| Crystal | Case | Method | Remark | Result |
|---|---|---|---|---|
| β-Si3N4(0001) with 6.0 OH and 6.0 NH per nm², carrying the product of O-H* + RuCpEt(CO)2 → O-Ru(C5H5)(CO)2* + C2H6 | reaction Ru(C5H5)(CO)2* + H2 → RuH(C5H5)(CO)2* + H* (with that H on an atom that held the fragment), 1.50 nm² cell | optB88-vdW//r2SCAN+rVV10 | not checked against measurements; the slab has a lower form | reaction barrier from the adsorbed state 1.44 eV; E_TS relative to the separated reactants 1.33 eV |
| Cl-covered Si0.5Ge0.5(100)-(2×1) in which both atoms of every dimer carry one Cl each | reaction Cl* + PH2(tBu) → H* + PH(tBu)Cl (PH2(tBu) = (tert-butyl)phosphine), 1.22 nm² supercell | HSE06-D3(BJ)//r2SCAN+rVV10 | r2SCAN+rVV10 missed its lab check on barriers; a lower path may exist; a lower, reacted state exists; one random arrangement of the alloy | reaction barrier from the adsorbed state 2.32 eV |
| clean TiN(100) | reaction [C4H9S]* + Y(MeCp)3 → MeCp* + [C4H9S]Y(MeCp)2 (Y(MeCp)3 = tris(methylcyclopentadienyl)yttrium) at a full inhibitor layer of butanethiol (bound by BuSH → C4H9S* + ½ H2; 5.6 per nm²), less one molecule per cell,, 1.78 nm² supercell | rev-vdW-DF2//r2SCAN+rVV10 | not checked against measurements; from a constrained structure, not a true saddle; its electronic state is in doubt; the reference layer relaxed to a lower form | reaction barrier from the adsorbed state 4.64 eV |
| amorphous Al2O3 with 7.2 F per nm² | reaction F* + MoCl5 → Cl* + MoFCl4, 1.11 nm² cell | HSE06-D3(BJ)//r2SCAN+rVV10 | r2SCAN+rVV10 missed its lab check on barriers; includes a rearrangement of the surface; one patch of a glass that a learned potential made; other bonds change too; the adsorbed molecule has a nearly broken bond; the slab has a lower form | reaction barrier from the adsorbed state 0.26 eV |
| clean NiAl(110) | reaction Ru(tmm)(CO)3 → Ru(tmm)(CO)2* + CO* (Ru(tmm)(CO)3 = tricarbonyl(trimethylenemethane)ruthenium), 0.92 nm² supercell | r2SCAN+rVV10 | this method missed its lab check on barriers; a higher saddle may lie on the way; a lower path may exist; the adsorbed molecule has a nearly broken bond | reaction barrier from the adsorbed state 0.86 eV |
| hydroxylated wurtzite ZnO(0001) (5.6 bridging OH/nm²) | reaction O-H* + MoCl5 → O-MoCl4* + HCl, 1.08 nm² supercell | HSE06-D3(BJ)//r2SCAN+rVV10 | r2SCAN+rVV10 missed its lab check on barriers; a higher saddle may lie on the way; includes a rearrangement of the surface; the polar slab has an unscreened field; the saddle may be that of another motion | reaction barrier from the adsorbed state 1.73 eV |
| bare Pt(111) slab | reaction C4H7O* → C4H6O + H* at a full inhibitor layer of butanal (bound by butanal → C4H7O* + ½ H2; 5.4 per nm²), 1.67 nm² supercell | RPBE//r2SCAN+rVV10 | r2SCAN+rVV10 missed its lab check on layers' densities and losses; the reference surface relaxed to a lower form | E_a 1.49 eV; E_rxn, adsorbed final state 0.89 eV |
| H-terminated Si(100)-(2×1), one H per surface dimer atom | reaction Ru(acac)2(CO)2 → RuC12H14O6* (in which the surface's Si-Si bond parts; Ru(acac)2(CO)2 = bis(acetylacetonato)dicarbonylruthenium), 2.36 nm² supercell | ωB97M-V//r2SCAN+rVV10 | r2SCAN+rVV10 missed its lab check on barriers | reaction barrier from the adsorbed state 2.69 eV; E_TS relative to the separated reactants 1.99 eV |
| (2×1)-O/W(110) with 1/2 ML of O at 3-fold sites | reaction RuO4 → RuO3* + O*, 1.13 nm² supercell | r2SCAN+rVV10 | this method missed its lab check on barriers; a bond of the adsorbed molecule is much longer than in the gas; a higher saddle may lie on the way; a lower path may exist; includes a rearrangement of the surface; other bonds change too | reaction barrier from the adsorbed state 0.25 eV |
| bare WC(0001) with W termination | reaction C4H12NSi* → CH3* + C3H9NSi* at a full inhibitor layer of (dimethylamino)trimethylsilane (bound by SiMe3(NMe2) → SiC4H12N* + CH3*; 1.1 per nm²), 0.88 nm² supercell | rev-vdW-DF2//r2SCAN+rVV10 | r2SCAN+rVV10 missed its lab check on layers' densities and losses | E_a 0.87 eV |
| hydroxylated monoclinic ZrO2(-111), with 4.5 bridging OH per nm², carrying the product of O-H* + Ru(cymene)(chd) → O-Ru(cymene)(chd·H)* | reaction Ru(cymene)(chd·H)* + H2 → RuH(cymene)(chd·H)* + H* (with that H on an atom that held the fragment), 1.33 nm² supercell | optB88-vdW//r2SCAN+rVV10 | not checked against measurements; a lower path may exist | reaction barrier from the adsorbed state 0.89 eV; E_TS relative to the separated reactants 0.77 eV |
| (2×1)-O/Mo(110) with 1/2 ML of O at 3-fold sites | reaction Hf(NEtMe)4 → Hf(NEtMe)3* + NEtMe* (Hf(NEtMe)4 = tetrakis(ethylmethylamido)hafnium), 1.12 nm² supercell | r2SCAN+rVV10 | this method missed its lab check on barriers; a lower path may exist; crowded by its periodic images | reaction barrier from the adsorbed state 0.21 eV; E_TS relative to the separated reactants -2.72 eV |
| clean TiC(100) | reaction Ru(EtCp)2 → Ru(EtCp)* + EtCp* (Ru(EtCp)2 = bis(ethylcyclopentadienyl)ruthenium), 1.21 nm² supercell | RPBE//r2SCAN+rVV10 | r2SCAN+rVV10 missed its lab check on barriers; a structure isn't fully relaxed; crowded by its periodic images | reaction barrier from the adsorbed state 2.55 eV; E_TS relative to the separated reactants 3.06 eV |
| clean (001) surface of C54-type TiSi2 | reaction HfCp(OMe)3 → Hf(OMe)3* + C5H5* (HfCp(OMe)3 = (cyclopentadienyl)trimethoxohafnium), 1.57 nm² supercell | r2SCAN+rVV10 | this method missed its lab check on barriers; a higher saddle may lie on the way; the saddle may be that of another motion; the slab has a lower form | reaction barrier from the adsorbed state 0.69 eV; E_TS relative to the separated reactants -2.85 eV |
| amorphous HfO2 with 6.7 OH per nm², carrying the product of Ru(tmm)(CO)3 → Ru(tmm)(CO)2* + CO | reaction Ru(tmm)(CO)2* + H2 → RuH(CO)2(tmm·H)* (and then RuC6H8O2 leaves to the gas), 1.19 nm² supercell | rev-vdW-DF2//r2SCAN+rVV10 | not checked against measurements; one patch of a glass that a learned potential made | reaction barrier from the adsorbed state 0.71 eV; E_TS relative to the separated reactants 0.59 eV; ΔE_r for forming the adsorbed products from the non-interacting reactants, with the surface annealed -0.64 eV; reaction energy including product desorption, relative to the separated reactants, with the surface annealed 0.01 eV; reaction energy for desorption of the gaseous product 0.65 eV |
| low-cristobalite SiO2(101) carrying 4.9 surface-bound OCH3 species per nm² | reaction OMe* + MoOCl4 → Cl* + MoOCl3(OMe), 1.63 nm² supercell | r2SCAN+rVV10 | this method missed its lab check on barriers | reaction barrier from the adsorbed state 1.37 eV; E_TS relative to the separated reactants 0.64 eV |
| amorphous InGaZnO4 with 6.9 OH per nm² | reaction O-H* + MoOCl4 → O-MoOCl3* + HCl, 1.16 nm² cell | HSE06-D3(BJ)//r2SCAN+rVV10 | r2SCAN+rVV10 missed its lab check on barriers; a higher saddle may lie on the way; an unconfirmed saddle; includes a rearrangement of the surface; one patch of a glass that a learned potential made; the adsorbed molecule has a nearly broken bond; the slab has a lower form | reaction barrier from the adsorbed state 1.84 eV |
| pristine NiSi(010) in the Pnma setting, where b is the smallest lattice parameter | reaction Hf(NEtMe)4 → HfC9H24N3* + C3H8N* (Hf(NEtMe)4 = tetrakis(ethylmethylamido)hafnium), 2.26 nm² supercell | rev-vdW-DF2//r2SCAN+rVV10 | r2SCAN+rVV10 missed its lab check on barriers; the slab has a lower form | reaction barrier from the adsorbed state 0.18 eV; E_TS relative to the separated reactants -2.36 eV |
| bare Cu(111) slab | reaction C6H9* + H2O → BuCCH + OH* at a full inhibitor layer of 1-hexyne (bound by BuCCH → C6H9* + ½ H2; 6.1 per nm²), 1.48 nm² supercell | RPBE//r2SCAN+rVV10 | r2SCAN+rVV10 missed its lab check on layers' densities and losses; includes a rearrangement of the surface | reaction barrier from the adsorbed state 1.15 eV |
| bare Ta(110) slab | reaction Ru(tmm)(CO)3 → C7H5O3Ru* + H* (by C-H scission; Ru(tmm)(CO)3 = tricarbonyl(trimethylenemethane)ruthenium), 1.23 nm² supercell | r2SCAN+rVV10 | this method missed its lab check on barriers; the adsorbed molecule has a nearly broken bond | reaction barrier from the adsorbed state 0.55 eV |
| ruthenium (0001) with 100% of its fcc hollows filled by adsorbed H | reaction Hf(NEtMe)4 → C12H31HfN4* + H* (by C-H scission; Hf(NEtMe)4 = tetrakis(ethylmethylamido)hafnium), 1.01 nm² supercell | RPBE//r2SCAN+rVV10 | r2SCAN+rVV10 missed its lab check on barriers; crowded by its periodic images | reaction barrier from the adsorbed state 1.25 eV; E_TS relative to the separated reactants 2.15 eV |
| model ruthenium native oxide, disordered RuO2 on Ru(0001), OH density 3.8 per nm² | reaction C5H7O2* + H* → Hacac at a full inhibitor layer of acetylacetone (enol) (bound by Hacac + OH* → C5H7O2* + H2O; 2.5 per nm²), 1.57 nm² supercell | RPBE//r2SCAN+rVV10 | r2SCAN+rVV10 missed its lab check on layers' densities and losses; a higher saddle may lie on the way; a structure isn't fully relaxed; its electronic state is in doubt; one patch of a glass that a learned potential made; other bonds change too | E_a 2.22 eV |
| H-terminated Ge(100)-(2×1), one H per surface dimer atom | reaction Ge-H* + Si2H6 → Ge-SiH2(SiH3)* + H2, 1.28 nm² supercell | HSE06-D3(BJ)//r2SCAN+rVV10 | r2SCAN+rVV10 missed its lab check on barriers; other bonds change too | reaction barrier from the adsorbed state 1.88 eV; E_TS relative to the separated reactants 1.32 eV |
| bare cubic TaN(100), distorted | reaction Hf(NMe2)4 → C8H23HfN4* + H* (by C-H scission, with the H going to the surface's N; Hf(NMe2)4 = tetrakis(dimethylamido)hafnium), 1.54 nm² supercell | rev-vdW-DF2//r2SCAN+rVV10 | r2SCAN+rVV10 missed its lab check on barriers; a structure isn't fully relaxed; includes a rearrangement of the surface; its electronic state is in doubt; the ideal slab's distortion is peculiar to this cell | reaction barrier from the adsorbed state 1.22 eV |